Calculated properties

compound; symmetry; system; functional; remark; magnetic moment per atom [Bohr magnetons per atom]
MnF₃; C2/c, #15; parallel spins; vdW-DF-cx+U; doubtful: it relaxed to a cell whose proportions differ from the given one's by over 8%; 1.0
Pt₁₀NiPd; P2/m, #10; -; r2SCAN; -; 0.2
PtCo3; Pm-3m; -; WC; -; 1.4
Cr₄FeCoAl₆; Amm2, #38; lattice fixed to that of FeRu₄CoAl₆; PBEsol; -; 0.9
Sc₃Cu₄; I4/mmm, #139; +1.6% biaxial (001) strain at constant perpendicular cell length; HISS; -; 0.1
Eu₂SiN₂O₂; P-3m1, #164; -; TM; -; 1.7
LaTiAl₂O₆; P4/mmm, #123; -; r2SCAN; -; 0.1
Lu₂IrCo; P4/mmm, #123; external pressure of 2.5 GPa; LAK; -; 0.1
VSnO₂; R-3m, #166; -; r2SCAN+SOC; -; 0.5
Pt₃Ni₅; P4/mmm, #123; -; WC; -; 0.5
CoPtFe₆; P-6m2, #187; -; PBEsol; not the ground state; 2.2
Ti3MoRu3Co; P4mm; +2% biaxial strain in the (100) plane; HSE06; -; 0.3
Ru₄Co₂PdNi; Amm2, #38; -; r2SCAN; -; 0.7
MnHgBr2; C2/m; on the lattice of MnHgCl2; r2SCAN; -; 0.0
Ru2CoAl; P4/mmm; -; LDA; -; 0.4
Cu₂CrSiSe₄; Pmn2₁, #31; +3.6% biaxial (100) strain at constant perpendicular cell length; HSE06; -; 0.5